DFT results

According to rev-vdW-DF2, an adlayer of N(CH3)2 on Al-terminated RuAl(100) (1.07 nm² cell) (remark: a forced packing, past saturation; the program warned about an electronic state) has a surface work function at 7.4 adsorbates/nm² of 3.69 eV and a mean Bader partial charge summed over each adsorbate, at 7.4 adsorbates per square nanometer of -0.82 e.

At the LDA level, P21/c Hf0.5Zr0.5O2 with 6.25% of the cations replaced by Gd, charge-balanced by O vacancies at 1.56% site concentration (-2% biaxial strain relative to the polar phase's (001) plane, lowest-energy orientation for this phase, one Hf15Zr15Gd2O63 SQS cell) (remark: not checked against measurements) shows a total energy relative to the ferroelectric orthorhombic (Pca2_1) film of -11.2 meV per formula unit.

At the PBEsol on rescaled r²SCAN geometries level, the N-N pair (interstitial N) in Ir (Fm-3m) (108-site supercell, 2.21 Å apart, sharing 2 host neighbours, each N beside 4 Ir) (remark: not checked against measurements; the interaction reaches far, so further shells and periodic images may matter) shows an E_bind (> 0 attractive, < 0 repulsive) of -0.444 eV.

At the ωB97M-V//ωB97X-D3(BJ) level, the gas-phase dissociative ionization e⁻ + PH2(NHtBu) → PH(NHtBu) + H⁺ + 2 e⁻ (remark: not checked against measurements) shows an Eth (thermochemical, 0 K) of 16.64 eV.

At the HSE06-D3(BJ)//r²SCAN+rVV10 level, the reaction Ge2H5* → GeH2* + GeH3* (decomposition of an adsorbed fragment; the group's GeH3 moves to a surface Ge atom that is three or more bonds from its site, and its Ge atom bonds to a surface Ge atom that is bonded to its site) at the two atoms of one dimer (Ge-Ge2H5 and Ge-H) on Ge-terminated Si(001)-(2×1), clean apart from the reaction site, with Ge as the top atomic layer (2.36 nm² surface cell) (remark: not checked against measurements) shows a reaction energy for forming the product at the most favorable site found of -0.47 eV.

According to LC-ωPBE-D3(BJ)/SMD//B3LYP-D4, the aqueous cleavage of the Hf-O bond of Hf(OH)3-OZr(OH)3 (a cluster model of doped or mixed HfO2) by HF with H3O⁺ (3 further explicit waters, etchant at 1 mol/L, its parts already together, a second alternative to the lowest path found, a path on which the metal first binds the new group) (remark: this method missed its lab check; the metal has fewer neighbors than in many solids, so may react far more easily than its film; the metal may hold too few waters; ωB97M-V's barriers on metals are below measured ones; forms with a further bridge, which can be much lower, were left out) has a largest free energy barrier at 25 °C measured from the reactants or any preceding minimum of 77.0 kJ mol⁻¹.

According to r²SCAN on r²SCAN+rVV10 geometries, the adsorbed product of the step O-H* + O-HfCl3* → (O)2HfCl2* + HCl (earlier: HfCl4 binds at O-H and loses Cl as HCl) on a-SiO2 (4.1 OH/nm²) (adsorbed at a surface density of 0.69 × 10¹⁴ per cm²) (remark: one small patch, and a learned potential made the glass; the surface is metastable, as it has a lower form; the product may have lower forms) has a ΔE_vac (adsorbate-covered minus adsorbate-free surface) of 0.03 eV.

At the transition-state theory on RPBE//r²SCAN+rVV10 level, the reaction BCl3(g) → BCl2* + Cl* (dissociative adsorption) at two bonded surface atoms (bare Si and bare Si) on Si(110) with H termination away from the reaction site (1.25 nm² surface cell) (remark: r2SCAN+rVV10 missed its lab check on barriers; a barrierless path may exist) shows a common logarithm of the barrier-crossing frequency per free site, in s⁻¹, from the gas at 1 Torr and 400 °C of -1.3, a common logarithm of the barrier-crossing frequency per free site, in s⁻¹, from the gas at 1 Torr and 600 °C of -0.5, a common logarithm of the barrier-crossing frequency per free site, in s⁻¹, from the gas at 1 Torr and 800 °C of 0.1 and a common logarithm of the barrier-crossing frequency per free site, in s⁻¹, from the gas at 1 Torr and 1000 °C of 0.5.

According to rev-vdW-DF2, SiCH3 on Si-terminated MnP-type RhSi(011), axes b < a < c has a smallest bond length between Si of the adsorbate and Rh of the surface of 2.42 Å, a shortest Si_ads–Si_surf distance of 2.48 Å, a d_C–H of the adsorbed species of 1.10 Å and a d_C–Si of the adsorbed species of 1.89 Å.

According to r²SCAN + a Boltzmann size-effect model, intermetallic Os2Al3 (I4/mmm) (monocrystalline with (100) top facet, current flow in the plane of that facet and normal to [010], zero surface specularity) (remark: not checked against measurements; its bulk resistivity comes from a calculation that missed its lab check) has a line resistivity at 295 K (5 nm CD, aspect ratio 1) of 143 micro-ohm cm, a line resistivity at 295 K (10 nm CD, aspect ratio 1) of 89.2 micro-ohm cm and a line resistivity at 295 K (20 nm CD, aspect ratio 1) of 63.6 micro-ohm cm.

According to RPBE//rev-vdW-DF2, Al(CH3CH(CH3)O)(C2H5)* → Al(C2H5)* + CH3CH(CH3)O* on the Al-terminated γ-TiAl(110) surface has an Ea from the adsorbed reactant of 0.64 eV.

At the scalar-relativistic LDA level, a free pair of neutral aluminum and copper atoms (lowest-energy electronic solution found, vs. two non-interacting atoms) (remark: not checked against measurements) shows an E_int at R = 0.5 Å of 736.8 eV, an E_int at R = 0.6 Å of 424.9 eV, an E_int at R = 0.7 Å of 254.8 eV, an E_int at R = 0.8 Å of 148.9 eV, an E_int at R = 0.9 Å of 87.42 eV and an E_int at R = 1 Å of 52.64 eV.

At the rev-vdW-DF2 level, B in place of one Si atom in the top plane of the Ru/Si-terminated CsCl-type RuSi(110) surface shows a B z-coordinate relative to the top atoms of the clean slab (positive towards vacuum) of -0.46 Å, an off-centre displacement of the boron atom of 0.48 Å, a minimum B–Ru interatomic distance of 2.27 Å, a minimum B–Si interatomic distance of 2.63 Å, an atoms-in-molecules (AIM) charge of boron of -0.06 e and a maximum relaxation distance of any host atom of 0.20 Å.

At the PBEsol level, vanadium substituting for Al in beta-NiAl (remark: not checked against measurements) shows a principal value of the isotropic elastic dipole tensor, P (positive = expansive) of 0.7 eV.

At the r2SCAN level, an H at an O vacancy site in amorphous In Zn oxide with In and Zn in the atomic ratio 1:3 (defect charge -1, H bridging Zn and In at 1.66 and 2.01 Å respectively, H to nearest O 2.53 Å) (remark: a learned potential made the glass; this method's wavenumbers just missed their lab check) shows a largest harmonic wavenumber of the hydrogen vibrations of 1503 1/cm and a net charge on H by Bader partitioning of -0.48 e.

At the PBEsol level, a cluster of 6 Al atoms on a WS2 monolayer (putative global minimum, unreacted with the surface) (remark: the same calculation in r2SCAN+rVV10 missed its lab check; a larger cell may hold a lower, longer shape) shows a cluster binding energy per atom vs. separated adatoms on the surface (positive = bound) of 1.15 eV, a detachment energy of one atom to an isolated adatom of 2.14 eV, an energy per metal atom referenced to the bulk phase of the metal of 1.34 eV, an average binding energy per atom of the supported cluster, free-atom reference (positive = bound) of 2.47 eV, a fragmentation energy into adsorbed clusters of 4 and 2 atoms of 2.83 eV and a fragmentation energy into adsorbed clusters of 3 and 3 atoms of 3.51 eV.